Task: estimate the HSE06 result for the (101) face of V-W-Sn compound VWSn (I4/mmm) (slab thickness = 6.2 Å).
Answer: theoretical band gap Eg 0.00 eV

Task: estimate the MS1 result for AlGaSSeTe (P1).
Answer: CBM effective mass 0.52 mₑ

Q: What does r2SCAN give for a Sb-on-Bi substitution in Li-Bi compound LiBi (P4/mmm) (substitution level 1/16)?
A: The electronic density of states near the Fermi level (within about 0.4 eV) is 0.331 states/eV per atom.

Task: estimate the HSE06 result for the aluminum titanium niobium oxide AlTiNbO6 (Cc).
Answer: unit-cell parameter a 12.22 Å, unit-cell parameter b 7.791 Å and c lattice constant 5.344 Å

Task: estimate the HSE06 result for the (100) face of In2S4Te (I4/m) (slab thickness = 7.3 Å).
Answer: theoretical band gap Eg 2.71 eV

Task: estimate the HSE12 result for the (100) face of ordered Sn0.8Ge0.2Te (I4) (slab thickness = 9.8 Å).
Answer: theoretical minimum vertical band gap 1.227 eV

Q: What does PBEsol+D3 give for the (11-20) face of BInP2 (P3m1) (slab thickness = 9.0 Å) (remark: doubtful: it includes the strain energy of another functional's geometry)?
A: The surface formation energy is 0.20 J/m².

Task: estimate the HSEsol result for the (10-11) face of Pt-Ag compound PtAg (R-3m) (slab thickness = 7.2 Å).
Answer: theoretical band gap Eg 0.00 eV

Task: estimate the r2SCAN result for the (110) face of Ti-W compound TiW3 (Fm-3m) (slab thickness = 11.1 Å).
Answer: surface formation energy 3.04 J/m²

Task: estimate the vdW-DF2 result for the (110) face of Al2BiSb (I-42d) (slab thickness = 17.7 Å) (remark: doubtful: it includes the strain energy of another functional's geometry).
Answer: surface formation energy 0.49 J/m²

Task: estimate the r2SCAN result for the (110) face of Co-Cu compound Co3Cu (P4/mmm) (slab thickness = 3.5 Å).
Answer: net spin moment 1.45 μB per atom

Q: What does r2SCAN give for a Pt-on-Ru substitution in Mg-Ru-Ga compound Mg3Ru2Ga3 (P-62m) (substitution level 1/6)?
A: The substitution energy is -0.88 eV.